[transition-state theory on HSE06-D3(BJ)//r2SCAN+rVV10] dried amorphous SiO2, with strained, exposed Si and 1.4 free OH per nm², reaction [C6H5N]H* + MoCl5 → [C6H5N]MoCl4* + HCl at a full inhibitor layer of aniline (bound by aniline → C6H6N* + H*; 1.4 per nm²), less one molecule per cell,, 1.45 nm² cell, gas at 10 Pa (remark: not checked against measurements; one patch of a glass that a learned potential made; the slab has a lower form; with estimated vibrations): log10 of the net rate per site in s⁻¹, ignoring competing reactions (250 °C) = -10.6, log10 of the net rate per site in s⁻¹, ignoring competing reactions (400 °C) = -8.3, log10 of the net rate per site in s⁻¹, ignoring competing reactions (550 °C) = -6.8